DFT results

Crystal  System  Functional  Remark  Log10 of the rate of crossing the barrier in s⁻¹ (from the gas at 1 Torr, per free site, 25 °C)  Log10 of the rate of crossing the barrier in s⁻¹ (from the gas at 1 Torr, per free site, 250 °C)  Log10 of the rate of crossing the barrier in s⁻¹ (from the gas at 1 Torr, per free site, 600 °C)  Log10 of the rate constant of crossing the barrier in s⁻¹ (from the adsorbed state, 25 °C)  Log10 of the rate constant of crossing the barrier in s⁻¹ (from the adsorbed state, 250 °C)  Log10 of the rate constant of crossing the barrier in s⁻¹ (from the adsorbed state, 600 °C)
amorphous SiO2 with 4.1 F per nm²  etch step (*O)2SiF2 + FNO(g) → (*O)SiF3 + *ONO (FNO breaking the Si-O back bond), at the Si that starts bonded to F at 1.56, F at 1.58, O at 1.60 and O at 1.61 Å, whose 1.61 Å bond breaks, 1.45 nm² cell  transition-state theory on HSE06-D3(BJ)//r²SCAN+rVV10 with a ωB97M-V cluster correction  r2SCAN+rVV10 missed its lab check on barriers; a lower path may exist; one patch of a glass that a learned potential made; one site of one small amorphous model; the surface is metastable, as it has a lower form  -2.8  -1.1  0.0  3.8  6.8  8.5